Computed values

crystal  space group  case  theory  energy of formation [eV/atom]
CaNiZn2  Cmcm  -  r2SCAN  -0.27
Si4N5  C2/m  -  r2SCAN  -1.16
LiEu2YS4  Pnma  -  r2SCAN  -2.25
La4Ti4O12NF  F-43m  -  r2SCAN+U  -3.42
Pb2Pd2O7  Fd-3m  -  r2SCAN  -0.76
γ-CuMoO4  -  -  r2SCAN+U  -1.54
Hf12O23  Cm  without spin polarization  r2SCAN  -3.68
NaSrTaSiO6  F-43m  -  HSE06  -2.82